Calculated properties

ytterbium iron boride (YbFeB4) (Pbam) by r²SCAN → Yb 5d orbital occupancy per atom 2.0, EF-referenced center of mass of the occupied Yb 5d partial DOS -5.13 eV, Yb 4f orbital occupancy per atom 13.5, EF-referenced center of mass of the occupied Yb 4f partial DOS -0.58 eV, Fe 3d orbital occupancy per atom 6.7, EF-referenced center of mass of the occupied Fe 3d partial DOS -2.56 eV
tohdite (Al5O8H) by r²SCAN → E(VB) − E(VB−1) 0.00 eV
lithium mercury zinc chloride (Li2HgZnCl6) (R3) by r²SCAN → shortest Zn–Cl bond length 2.38 Å, shortest Li–Cl bond length 2.51 Å, shortest Hg–Cl bond length 2.56 Å
francium lithium aluminum fluoride (Fr2LiAl3F12) (R-3m) by r²SCAN → volume 13.9 Å3/atom
cesium yttrium cobalt chloride (CsYCoCl6) (C2) by r²SCAN+U+rVV10 → effective mass of electrons along the crystallographic b axis 29 m_0, effective mass of electrons at an angle of 4° to the crystallographic a axis 49 m_0
C10H12Cl2O4 (P2_1/c) by r²SCAN+rVV10 → effective hole mass along the crystallographic c axis 9.5 m_0, mh* (∥ b) 9.8 m_0
Cu6CoF12 (P-1) by r²SCAN+U → worst-axis resistivity scaling figure of merit ρ0 × λ 146 ×10⁻¹⁶ Ω m², spin polarisation of the current -100 %
MnCo3 intermetallic (P-6m2) by r²SCAN → lightness in the CIE L*a*b* color space 83, a* coordinate in CIELAB color space -2, b* value 3, chroma C* 3
strontium magnesium iodide (SrMg3I8) (R-3m) by r²SCAN+rVV10 → shortest Mg–I bond length 2.95 Å, shortest Sr–I bond length 3.18 Å
Sc4MgRhCu2 intermetallic (R-3m) by r²SCAN → shortest Sc–Rh bond length 2.66 Å, shortest Sc–Cu bond length 2.75 Å, shortest Sc–Mg bond length 2.95 Å
lead niobium sulfide (PbNbS2) (P6_3/mmc) by HSE → bandgap calculated with spin–orbit coupling (SOC) 0.00 eV
La2Ru2Ga2C (C2/m) by r²SCAN → elastic stiffness constant C44 39.5 GPa, elastic stiffness constant C55 41.9 GPa, elastic stiffness constant C66 50.5 GPa, elastic stiffness constant C15 -19.9 GPa, elastic stiffness constant C25 -0.1 GPa, elastic stiffness constant C35 1.7 GPa
VFe8 intermetallic (I4/mmm) by r²SCAN → imaginary part of the interband dielectric function at 0.5 eV 56, imaginary part of the interband dielectric function at 0.75 eV 34, imaginary part of the interband dielectric function at 1 eV 29, imaginary part of the interband dielectric function at 1.25 eV 27, imaginary part of the interband dielectric function at 1.5 eV 26, imaginary part of the interband dielectric function at 2 eV 23
lithium tin vanadium oxide (Li4Sn3V5O16) (P1) by r²SCAN+U → O 2p orbital occupancy per atom 5.1, oxygen 2p band centre (filled states only, valence band top at zero) -4.01 eV
CsCN5 (P2_1/c) by r²SCAN shifted to the HSE06 gap → refractive index (589 nm, 18° from c) 1.72, RI at 589 nm (along b) 1.92, 589 nm refractive index along an indicatrix axis inclined at 22° to a 1.93
Zn2Rh5GeB2 (P4/mbm) by r²SCAN → Zn-site Vzz 2.45 ×10²¹ V/m², asymmetry parameter η of the Zn EFG tensor 0.67, size of the Zn NMR quadrupolar coupling CQ 7.22 MHz, highest-frequency Zn NQR line 2.02 MHz, Ge-site Vzz 9.29 ×10²¹ V/m², asymmetry parameter η of the Ge EFG tensor 0.00